First-principles data

compound & case & theory & remark & result \\
\hline
Si-H bond cleavage in Si(GeH3)2(OH)-H (a cluster model of SiGe) by F⁻ in aqueous solution & 3 extra explicit H2O, [etchant] = 1 M, associative pathway & r2SCAN-D4/SMD//B3LYP-D4 & this method missed its lab check; no saddle was found, so a constrained structure stands in for it & Gibbs energy of the second transition state relative to the separated reactants (Si-H breaks, 25 °C) 78.5 kJ/mol \\
a Si dangling bond (backed by three Si) near the interface of HfO2/SiO2 on Si(001) & 0.6 Å into the Si from interface 4, the lower (001) face of Si against SiO2, total charge 0, reaction: Si• + HF → Si-F + H & LC-ωPBE & one path at one site in one model; the released atom ends up bonded, not free; not checked against measurements & reverse barrier 1.52 eV \\
diamond cubic silicon & point defect Cr_i, charge +1, spin 5/2, about Td symmetry, nucleus: Cr with 10 Si at 2.47 to 2.76 Å, part of the defect and with the most spin & PBEsol on HSE06 geometries & not checked against measurements & quadrupole coupling eQVzz/h of ⁵³Cr 0.00 MHz \\
bare rutile TiO2(110) & ordered monolayer of the thiol C8H18S (R-SH → RS* + H*, R = octyl, H* on a surface anion), grafting density 2.61 molecules/nm², 1 per simulation cell & rev-vdW-DF2 & not checked against measurements; sensitive to the slab's thickness & reaction energy per molecule (from the uncoated surface and the gas, negative if favourable) -1.43 eV; reaction energy per area (from the uncoated surface and the gas, negative if favourable) -3.7 eV/nm² \\
gas-phase dissociative ionization e⁻ + nPrCOOH → CH3CH2CH2CO⁺ + OH + 2 e⁻ & parent molecule: butyric acid & ωB97M-V//ωB97X-D3(BJ) & - & thermochemical threshold energy at 0 K 11.25 eV \\
CH3CH2CH2CH2 on the (110) surface of molybdenum & - & RPBE//rev-vdW-DF2 & the same calculation in rev-vdW-DF2 missed its lab check & formation energy (against CH4(g) and H2(g)) 2.91 eV \\
amorphous Al2O3 with 7.2 OH per 100 Å² of surface & reaction [C4H10O3P]* + Mo(cht)(CO)3 → [C4H10O3P]Mo(cht)(CO)2* + CO (Mo(cht)(CO)3 = tricarbonyl(cycloheptatriene)molybdenum) at a full inhibitor layer of butylphosphonic acid (bound by BuPO3H2 + OH* → PC4H10O3* + H2O; 5.4 per nm²), less one molecule per cell,, 1.11 nm² surface unit cell & HSE06-D3(BJ)//r2SCAN+rVV10 & not checked against measurements; one patch of a glass that a learned potential made; the reference layer relaxed to a lower form; the slab has a lower form & reaction energy (from the separated reactants to the adsorbed products) 1.33 eV \\
gas-phase reaction ZnCl(NHEt) → ZnCl(NH2) + C2H4 & - & r2SCAN-D4//PBE0-D3(BJ) & not checked against measurements & reaction enthalpy at 298 K 67.1 kJ/mol \\